crystal	method	In-Cl distance (reacting bond in the first reactant) [Å]	In-Cl Mayer bond order (reacting bond in the first reactant)	Hirshfeld charge on the In in the first reactant [e]	H-O distance (reacting bond in the second reactant) [Å]	H-O Mayer bond order (reacting bond in the second reactant)
protonolysis reaction In(CH₃O)₂Cl(g) + CH₃OH(g) → In(CH₃O)₃(g) + HCl(g)	ωB97X-D3(BJ)	2.32	0.99	0.78	0.96	0.98